Computed values

According to SevenNet-l3i5 (machine-learned potential), In₃AlGa₂As₃Sb₃ (P31m) has a formation enthalpy of -0.2 eV per atom.